Computed values

When orthorhombic KCO2 (Pbam) (shear strain of +1.5% between the [010] and [001] directions) is calculated with PBE, the mean nearest-neighbour distance is 1.660 angstrom, the shortest bond length from O to its first coordination sphere is 1.264 angstrom and the longest O–X distance (X = first-shell neighbor) is 1.269 angstrom.